Calculated properties

Calculations on BGa₃P₄ (space group P4̄3m, no. 215) with DFT-r2SCAN (remark: doubtful: it includes the strain energy of another functional's geometry) yield an excess enthalpy over a mechanical mixture of F4̄3m GaP and F4̄3m BP of 145.3 meV/atom.
With SevenNet-0+D3(BJ) (machine-learned potential), we obtain for BGaP₂ (space group P4̄m2, no. 115) (remark: doubtful: the cell and its end members may not have kept one structure) an excess enthalpy over a mechanical mixture of F4̄3m GaP and F4̄3m BP of 172.1 meV/atom.